LAK on r2SCAN geometries run on amorphous form of InGaZnO4, Ga atom (bonded to 4 O; 3.02 Å from the defect) at interstitial H (charge +1; as a hydroxyl; nearest metals Ga at 2.4 Å, Ga at 2.5 Å, Zn at 2.7 Å, Ga at 3.0 Å and Ga at 3.1 Å) (remark: such values missed their lab check; a learned potential made the glass) finished: quadrupole interaction constant C_Q of the ⁷¹Ga nucleus = 9.7 MHz